compound, symmetry, system, method, net spin on all the C atoms [electrons], net spin on all the F atoms [electrons], net spin on all the Si atoms [electrons]
4H-SiC, P63mc, "F on C's site, 4H polytype, charge 0, spin 1/2, on the quasi-cubic site of C, about Cs symmetry", PBEsol on HSE06 geometries, 0.30, 0.02, 0.68